{"compound": "substitutional Mn on the Cu site at the coincidence-site interface of Al-terminated θ-CuAl2(001) and Ta-terminated WC-structured TaN(0001)", "system": "site of lowest segregation energy, one solute atom per 1.08 nm², near-coincidence match of 3:15 surface cells, in-plane rotation 15°, misfit accommodated by straining TaN 0.1% and -3.7%", "method": "DFT-r2SCAN", "remark": "an idealized interface, with no sites tried inside the TaN", "nearest Al neighbour distance from the Mn solute [Å]": 2.51, "nearest Cu neighbour distance from the Mn solute [Å]": 2.53, "Hirshfeld magnetic moment on the Mn solute atom [μ_B]": 2.93, "volume of the Voronoi polyhedron around the Mn solute [Å³]": 13.6}